Simulation summary

interstitial H near the interface of amorphous Al2O3 on ZnO(11-20), d = 0.8 Å from interface 1 into ZnO, 1 O bond(s) for q = +1, 2 Zn bond(s) for q = -1 / HISS (remark: one site in one model; one charge is only metastable; not converged with the cell's size; its depth differs with its charge; the same calculation in HSE06 missed its lab check) / transition level above valence band of ZnO (+1/0): 5.79 eV / transition level above valence band of ZnO (+1/-1): 3.79 eV